Calculated properties

[r²SCAN+rVV10] vacuum-separated Hf0.5Zr0.5O2 (011) slab containing 5 cation layers and constructed from the monoclinic structure (space group P21/c), bare, with alternating planes of hafnium and zirconium (remark: not checked against measurements): γ_surf (mean of both faces) = 2.03 J m-2, ΔE vs. bulk monoclinic (P21/c) = 954.3 meV per cation, abs(E_vac(top face) − E_vac(bottom face)) = 0.39 eV